First-principles data

Crystal & Functional & Result \\
\hline
Zr in place of one Rh atom in the top plane of the Rh(100) surface & rev-vdW-DF2 & vertical position of Zr above the clean surface's outermost atoms 0.27 Å; Zr displacement from the ideal lattice site 0.27 Å; distance from the zirconium atom to its nearest rhodium neighbor 2.74 Å; Bader charge on Zr 1.48 e; largest host-lattice atomic displacement u$_{max}$ 0.04 Å \\
Zr-doped Ru(10-10) (one substitutional dopant, site 0.7 Å below the surface) & rev-vdW-DF2 & vertical position of Zr above the clean surface's outermost atoms -0.44 Å; Zr displacement from the ideal lattice site 0.25 Å; distance from the zirconium atom to its nearest ruthenium neighbor 2.71 Å; Bader charge on Zr 1.37 e; largest host-lattice atomic displacement u$_{max}$ 0.15 Å \\